Calculated properties

Within HSE06 + transition-state theory with r2SCAN prefactors, interstitial hydrogen in amorphous InGaZnO4 quenched at 270 K/ps (number of atoms: 168, sample index: 5) (remark: a learned potential made the glass; the activation energy is too high, to judge by measurements; the highest saddle's energy is only estimated) is found to have a log10 of the defect diffusivity in cm²/s, charge +1, 100 °C of -14.9, a log10 of the defect diffusivity in cm²/s, charge +1, 200 °C of -12.1, a log10 of the defect diffusivity in cm²/s, charge +1, 300 °C of -10.3 and a log10 of the defect diffusivity in cm²/s, charge +1, 400 °C of -9.0.